First-principles data

When wurtzite Al0.75Sc0.25N with substitutional Ca (2.08% of cations) and substitutional O (2.08% of anions) (fully relaxed Al35Sc12CaN47O supercell, one special quasi-random structure) is calculated with DFT-LDA, the clamped static relative permittivity perpendicular to the c axis is 9.48 and the ε_∥(0) for E ∥ c at fixed strain is 12.87.
We ran r2SCAN+rVV10 on wurtzite ZnO alloyed with Mg at 58.3% of the cation sites (fully relaxed Mg28Zn20O48 supercell, one special quasi-random structure) (remark: not checked against measurements) and found that its clamped static relative permittivity perpendicular to the c axis is 6.42 and its ε_∥(0) for E ∥ c at fixed strain is 7.54.
When Zn-substituted wurtzite Al0.75Sc0.25N, 18.8% on cation sites, with 6.25% of N sites vacant to compensate (fully relaxed Al27Sc12Zn9N45 supercell, one special quasi-random structure) is calculated with HSE, the clamped static relative permittivity perpendicular to the c axis is 8.97 and the ε_∥(0) for E ∥ c at fixed strain is 12.64.
When Zn-substituted wurtzite Al0.67Sc0.33N, 12.5% on cation sites, with 4.17% of N sites vacant to compensate (fully relaxed Al26Sc16Zn6N46 supercell, one special quasi-random structure) is calculated with DFT-LDA, the clamped static relative permittivity perpendicular to the c axis is 10.50 and the ε_∥(0) for E ∥ c at fixed strain is 15.74.